transition-state theory on ωB97M-V//r2SCAN+rVV10 predicts that the reaction C4H7O2* + H* → nPrCOOH at a full inhibitor layer of butanoic acid (bound by nPrCOOH + OH* → C4H7O2* + H2O; 4.5 per nm²) on amorphous Al2O3 with 7.2 OH/nm² (surface cell area 1.11 nm²) (remark: r2SCAN+rVV10 missed its lab check on layers' densities and losses; one patch of a glass that a learned potential made; other bonds change too; the slab has a lower form) has a Arrhenius activation energy of desorption of the gaseous product (250 °C) of 1.35 eV and a log10 of the rate constant of desorption of the gaseous product in s⁻¹ (250 °C) of 5.9.
transition-state theory on r2SCAN+rVV10 gives the reaction O-H* + Hf(NEtMe)4 → O-Hf(NEtMe)3* + HNEtMe (Hf(NEtMe)4 = tetrakis(ethylmethylamido)hafnium) at a full inhibitor layer of (dimethylamino)trimethylsilane (bound by SiMe3(NMe2) + H* → SiC3H9* + C2H7N; 2.8 per nm²), less one molecule per cell, on amorphous SiO2 with 4.1 OH/nm² (1.45 nm² supercell, gas pressure 10 Pa) (remark: not checked against measurements; one patch of a glass that a learned potential made; the slab has a lower form; with estimated vibrations) a Arrhenius activation energy of desorption of the gaseous product (250 °C) of 0.61 eV, a log10 of the prefactor of desorption of the gaseous product in s⁻¹ (250 °C) of 18.1 and a log10 of the rate constant of desorption of the gaseous product in s⁻¹ (250 °C) of 12.2.